Task: estimate the SevenNet-0 (machine-learned potential) result for Mn2CoAu [P4/mmm] (remark: not the ground state; doubtful: it relaxed to a cell whose proportions differ from the given one's by over 8%; without LO-TO splitting).
Answer: highest phonon wavenumber at q = 0 (without LO–TO splitting) 271 cm⁻¹